DFT results

Task: estimate the r²SCAN+rVV10 result for Sb at the Cr position in C15 TiCr2 (1 out of 16).
Answer: substitution energy -0.11 eV

Task: estimate the HSE12s result for Cs2TeO2F4 in C2/m.
Answer: calculated lowest direct band-gap energy E_dir 5.662 eV

Q: What does DFT (PBEsol) give for the Pd-Sn compound Pd5Sn in R32?
A: The frequency of the lowest Γ-point optical mode (negative values denote imaginary frequencies) is 74.62 cm⁻¹.

Task: estimate the PBEsol+DMFT result for Sb at the W position in tungsten molybdenum vanadium telluride (WMo2VTe8) in P-6m2 (1 out of 4).
Answer: long-time d-shell moment in the paramagnet (maximum over sites) 0.822 μB and largest instantaneous d-shell magnetic moment 2.033 μB

Q: What does TM give for Ca substituting for Pd (site 2 of 2) in TiAl3-type Pd3In in I4/mmm (1 in 24)?
A: The N(E) within ~0.4 eV of EF is 0.447 states/eV per atom.

Task: estimate the DFT (r2SCAN) result for Se at the N position (next to 2 Hf, 2 Nb and 2 Ti) in hafnium titanium niobium nitride (HfTi2NbN4) in Cmmm (1 out of 16).
Answer: a-axis lattice constant 6.309 angstrom, unit cell dimension b 8.811 angstrom, c-axis lattice parameter 3.154 angstrom, mean dopant-site bond length (CN = 6) 2.487 angstrom and relative change in volume per atom 5.230 %

Task: estimate the DFT (PBEsol) result for the (11-20) facet of potassium bismuth telluride (KBiTe2) in R-3m (slab thickness = 9.0 Å).
Answer: EA 3.26 eV

Task: estimate the DFT (LDA) result for the (110) facet of beryllium cadmium selenide (BeCdSe2) in I-42d (slab thickness = 4.0 Å).
Answer: EA 3.63 eV

Q: What does DFT (r2SCAN) give for the (010) facet of Ti-W compound Ti2W in P2_1/m (slab thickness = 4.5 Å)?
A: The calculated electronic band gap is 0.00 eV.

Task: estimate the DFT (r2SCAN) result for the neutral La vacancy in lanthanum zinc vanadium oxide (La2ZnVO6) in R-3 (30-atom simulation cell).
Answer: net μ_spin per cell 0.000 μB and highest spin moment of any atom 0.000 μB

Q: What does HISS+SOC give for a (010)-oriented La2OS2 surface in Cmc2_1 (slab thickness = 15.3 Å)?
A: The calculated lowest direct band-gap energy E_dir is 3.451 eV.

Q: What does PET-MAD-S 1.6 (machine-learned potential) give for the (110) facet of Mg-Zr-Rh-In compound MgZrRhIn in F-43m (slab thickness = 9.3 Å)?
A: The surface formation energy is 1.17 J/m2.

Q: What does DFT (PBEsol) give for the (100) facet of Cr-Pt-Ni compound CrPtNi3 in C2/m (slab thickness = 6.3 Å)?
A: The calculated electronic band gap is 0.00 eV.

Task: estimate the DFT (r2SCAN) result for the neutral La vacancy (18-fold site) in La-Ag-Zn compound La3Ag5Zn6 in C2/m (28-atom simulation cell, with respect to the elemental phases).
Answer: energy of formation 2.68 eV

Task: estimate the hybrid DFT (HSE06) result for the neutral N vacancy (site 2 of 2) in strontium manganese nitride (Sr3MnN3) in Cmcm (28-atom simulation cell, with respect to the elemental phases) (remark: doubtful: it includes the strain energy of another functional's geometry).
Answer: energy of formation 2.01 eV

Task: estimate the PET-OMat-S (machine-learned potential) result for the (001) surface of MnAsSe in P21/c (8.0 Å film).
Answer: surface formation energy 0.65 J/m2